DFT results

## YZn₂Ga₆ in P6/mmm, no. 191
PET-OMat-S (machine-learned potential) results
elastic stiffness c44: 6.54 GPa
polycrystalline Poisson's ratio ν (Hill average): 0.412
polycrystalline P-wave velocity: 3.264 km/s
polycrystalline transverse sound velocity: 1.265 km/s
Debye temperature from elastic constants: 160.0 K

## In₂Al₂STe₃ in P3m1, no. 156, +2% biaxial strain parallel to (0001), zero out-of-plane strain
MACE-MPA-0+D3(BJ) (machine-learned potential) results
total energy per atom referenced to zero strain: 6.026 meV per atom
mean in-plane stress σ∥ (positive = tensile): 1.490 GPa

## LaZn₃Al in I4mm, no. 107, uniaxial strain ε = +1.6% along [110]
r²SCAN+D3(BJ) results
electronic DOS in a window of about ±0.2 eV centered on the Fermi energy: 0.400 states/eV per atom

## SrCu₄P₃ in P4/mmm, no. 123
MS-PBEl results
cell volume per atom: 15.3 Å^3/atom

## RbKNaAs in P6₃mc, no. 186
LDA results
bulk elastic modulus: 19 GPa

## Li₂YbErF₈ in I4̄, no. 82
r²SCAN0 results
remark: 4f moments left out
maximum local spin moment: 2.941 μB

## HfSn2SiO8 in Pmm2
HSE06 results
formation energy from the elements: -2.36 eV atom⁻¹

## C₃Br₅AuClN in P2₁/m, no. 11
optB88-vdW results
remark: doubtful: the cell's symmetry or starting geometry may have kept it from a lower structure
computed direct gap Eg,dir: 2.525 eV

## MgZn5S4Se2 in P3m1, at 2 GPa
r2SCAN results
directionally averaged hole effective mass (harmonic mean): 0.457 m0

## 21R-SiC, +2.25% [11̄00]/[0001] shear strain
r²SCAN+D4 results
computed Eg: 2.12 eV
experiment: unstrained SiC (21R, R3m): band gap 2.86 eV (4.2 K, indirect, exciton gap (exciton binding energy not added))

## Ir3Zn4 in R-3m
HSE06 results
formation energy from the elements: -0.08 eV atom⁻¹

## KRuBi₂O₆ in R3, no. 146, -3.6% (0001) biaxial strain
GAM results
magnetization M: 0.30 μB/atom